We ran LDA on BaPbHf2O6 (Pmm2) and found that its conduction-band effective mass is 0.91 mₑ.

When Mg3CdZn4O8 (Pm) (+3% shear strain between [001] and [010]) is calculated with r2SCAN+D3(BJ), the conduction-band effective mass is 0.25 mₑ.